First-principles data

Calculations on Sm2GeSi (space group Amm2) with r2SCAN yield a density of 7.04 g/cm³, an energy above competing phases of 8 meV/atom and a states at Fermi level of 0.53 per eV per atom.
With r²SCAN, with faces that a learned potential relaxed and DFT didn't, we obtain for Ge9O17 (space group P21) a formation energy of a 5 nm particle, from slabs that a learned potential relaxed and DFT didn't of -1.660 eV per atom.
Calculations on CeGd3O6 (space group Ia-3) with r2SCAN yield a volume of 16 Å³/atom.
Calculations on Ir2Sb3As3 (space group R-3) with r²SCAN+rVV10 yield a volume of 22 Å³/atom.
Calculations on LiScHf4Zr15O39 (space group P1) with HSE06 yield a calculated band gap of 2.2 eV.
With r2SCAN, we obtain for WMoO6 (space group P3) a calculated least direct gap of 2.47 eV.
With HSEsol, we obtain for Ba24In15BiP32 (space group P1) a calculated band gap of 1.4 eV.
Calculations on a (110) slab of Ti8Ge16O47Te (space group P1) with r2SCAN yield a surface energy of 0.6 J/m2.
With r²SCAN+rVV10, we obtain for CsRb5Mg5Br2Cl14 (space group I4mm) a volume of 26 Å³/atom.
Calculations on SrZnF4 (space group I41/a) with r2SCAN yield a shear modulus of 20 GPa and a Young's modulus of 54 GPa.
With r2SCAN, we obtain for NiCu2Zn2 (space group I4/mmm) a bulk modulus of 152 GPa.
With r2SCAN, we obtain for LiHf2RuBi2 (space group P4/mmm) a formation energy of -0.4 eV/atom.
Calculations on LiB28N28 (space group P-1) with r²SCAN+D4 yield a density of 2.34 g/cm³ and an energy above competing phases of 26 meV/atom.
With r²SCAN+rVV10, we obtain for Bi2Mg8Te5 (space group I-4m2) a volume of 32 Å³/atom.
With r2SCAN, we obtain for the (131) surface of Mg6SeS5 (space group C2/m) a surface energy of 0.5 J/m2.
With r²SCAN+rVV10, we obtain for Hg3ZnS4 (space group P-43m) a shear modulus of 17 GPa and a Young's modulus of 46 GPa.
Calculations on the (051) surface of HgBe4Te5 (space group C222) with r²SCAN+rVV10 yield a surface energy of 0.5 J/m2.
With r2SCAN, we obtain for a (10-12) slab of Ba2BiRuO6 (space group P63/mmc) (remark: perhaps lowered by a distortion) a surface energy of 0.6 J/m2.
Calculations on Mo4SiB4 (space group C2) (no spin) with r2SCAN yield a calculated band gap of 0.0 eV.
With r2SCAN, we obtain for Ca6Te2O13 (space group P1) a volume of 14 Å³/atom.
With r2SCAN, we obtain for Th8Zn5Ga3Si10 (space group Amm2) a formation energy of -0.6 eV/atom.
Calculations on spinel HgAl2S4 with an optimally tuned hybrid with spin-orbit coupling yield a calculated band gap of 2.8 eV.
With r²SCAN+rVV10, we obtain for BiAs3O6 (space group P212121) a formation energy of -1.3 eV/atom.
Calculations on the (211) surface of Zr15Ag2Hg2Sb (space group P42/m) with r²SCAN+rVV10 yield a work function of 3.6 eV.
With r2SCAN, we obtain for NiHf3S6 (space group R3) a formation energy of -1.6 eV/atom.
With r2SCAN, we obtain for BaAl2As2 (space group P21/c) a formation energy of -0.9 eV/atom.
With r²SCAN+rVV10, we obtain for MgIn2Sb2Te (space group Cmc21) a formation energy of -0.4 eV/atom.
With r²SCAN+rVV10, we obtain for a neutral I vacancy in La6PdI8 (space group R-3) (I-rich) a formation energy of 3.0 eV.
Calculations on Sc2Ti6C7 (space group C2/m) with r2SCAN yield a density of 4.45 g/cm³, an energy above competing phases of 15 meV/atom, a cohesive energy of 6.85 eV/atom and a states at Fermi level of 0.19 per eV per atom.
Calculations on Ba16Al7TiSnSb7S40 (space group Cm) with HSEsol yield a calculated band gap with spin-orbit coupling of 1.83 eV, a density of 4.09 g/cm³ and an energy above competing phases of 8 meV/atom.
Calculations on a (10-10) slab of NiAs-type PtSn (sites: 1) with RPA, on RPBE's structures yield an adsorption energy of H in the RPA of -0.10 eV, an adsorption energy of CO in the RPA of 0.01 eV and an adsorption energy of H less that of CO in the RPA of -0.11 eV.
Calculations on the (001) surface of Ca2PbZrO6 (space group P-1) with r2SCAN yield a surface energy of 1.0 J/m2.